Computed values

formula & symmetry & system & functional & remark & result \\
\hline
BCaPt₃ & #162 & neutral vacancy on the platinum sublattice (V(Pt)), 30-atom host supercell, chemical potentials taken from the elemental phases & HSE06 & doubtful: it includes the strain energy of another functional's geometry & E_f 2.6 eV \\
(100) At₂Cl₂Cs₂Pb surface & #139 & 14.1 Å thick film & mBEEF & - & electron affinity χ 2.8 eV \\
(110) Cl₂FRb surface & #123 & 11.2 Å thick film & HSE06 & - & ⟨d_NN⟩ 2.327 Å; slab thickness between the outermost nuclei 8.702 Å; shortest interatomic distance d_min 2.029 Å \\
(101) Ag₉Cu surface & #123 & 11.3 Å thick film & PBEsol & doubtful & work function Φ 4.4 eV \\